{"formula": "(100) facet of HfF4", "case": "ligand transfer F* + SnCl4 → Cl* + SnFCl3, which hands Cl to a top Hf atom (originally bonded to 6 F), surface unit cell of 1.52 nm²", "xc": "r2SCAN+rVV10", "Cl-Hf distance of the newly formed bond in the product [angstrom]": 2.30}